Calculated properties

At the r²SCAN+rVV10 level, PbI2 (R3m, #160) shows a density of 6.08 g/cm³, an energy above competing phases of 43 meV/atom and a cohesive energy of 2.69 eV/atom. In experiments on PbI2 (P-3m1), the cohesive energy is 139.7 kcal/mol. In experiments on PbI2 (hexagonal, P-3m1), the density is 6160 kg/m³, or 6.16 g/cm³ (298 K).
At the DFT-r2SCAN level, ZrGa2Ge (I4/mmm, #139) shows a density of 7.26 g/cm³, an energy above competing phases of 94 meV/atom, a cohesive energy of 4.22 eV/atom and a states at Fermi level of 0.53 per eV per atom.
At the DFT-r2SCAN level, MgMoO3 (C2/m, #12) shows a density of 5.26 g/cm³, an energy above competing phases of 149 meV/atom, a cohesive energy of 5.48 eV/atom and a states at Fermi level of 0.08 per eV per atom.
At the DFT-r2SCAN level, Sm2NiBi4 (P-4m2, #115) shows a density of 10.16 g/cm³, an energy above competing phases of 22 meV/atom and a states at Fermi level of 0.47 per eV per atom.
According to DFT-r2SCAN, Na8HgCd3Cl16 (Pm, #6) has a density of 3.16 g/cm³, an energy above competing phases of 42 meV/atom and a cohesive energy of 2.87 eV/atom.
According to DFT-r2SCAN, RhAs (Pnma) has a density of 9.46 g/cm³, an energy above competing phases of 23 meV/atom, a cohesive energy of 4.68 eV/atom and a states at Fermi level of 0.43 per eV per atom. When it is measured, the density is 9.72 g/cm³ (cherepanovite).
According to DFT-r2SCAN, Ru2Ir2B3 (R3m, #160) has a density of 13.52 g/cm³, an energy above competing phases of 40 meV/atom, a cohesive energy of 6.75 eV/atom and a states at Fermi level of 0.48 per eV per atom.
At the DFT-PBE level, LaTe2 (I4/mmm, #139) shows a density of 5.85 g/cm³, an energy above competing phases of 233 meV/atom, a cohesive energy of 4.19 eV/atom and a states at Fermi level of 0.77 per eV per atom. Experimentally, LaTe2 (Fe2As structure, P4/nmm) has a density of 6.82 g/cm³.
According to r²SCAN+rVV10, AsClF4 (Imm2, #44) has a density of 2.85 g/cm³, an energy above competing phases of 53 meV/atom and a cohesive energy of 3.24 eV/atom.
According to DFT-r2SCAN, orthorhombic Cs2MoO4 has a density of 4.35 g/cm³, an energy above competing phases of -165 meV/atom and a cohesive energy of 4.91 eV/atom. Experiment gives it a density of 4.36 g/cm³ (orthorhombic, ceramic, 298 K, theoretical density from X-ray lattice parameters, powder XRD).
According to DFT-r2SCAN, wurtzite GaN has a density of 6.11 g/cm³, an energy above competing phases of -645 meV/atom and a cohesive energy of 4.47 eV/atom. When GaN (P63mc) is measured, the density is 6.15 g/cm³ (wurtzite) and the cohesive energy is 4.48 eV per atom (printed per chemical bond, four bonds per atom pair).
At the DFT-r2SCAN level, Ni2OsIr2Pt (P4/mmm, #123) shows a density of 18.53 g/cm³, an energy above competing phases of 39 meV/atom, a cohesive energy of 6.24 eV/atom and a states at Fermi level of 0.97 per eV per atom.
At the rev-vdW-DF2 level, Y2PBr2 (R-3m, #166) shows a density of 4.55 g/cm³, an energy above competing phases of -74 meV/atom and a states at Fermi level of 0.26 per eV per atom.
According to DFT-PBE, Th3Si2 (P4/mbm) has a density of 9.77 g/cm³, an energy above competing phases of -59 meV/atom, a cohesive energy of 6.25 eV/atom and a states at Fermi level of 0.89 per eV per atom. As measured, it has a density of 9.75 g/cm³ (theoretical density).
At the DFT-PBEsol level, YIr3B2 (P6/mmm, #191) shows a density of 14.42 g/cm³ and a states at Fermi level of 0.29 per eV per atom.
According to DFT-r2SCAN, CuNb3PS4 (Pmm2) has a density of 5.22 g/cm³, a cohesive energy of 5.38 eV/atom and a states at Fermi level of 0.29 per eV per atom.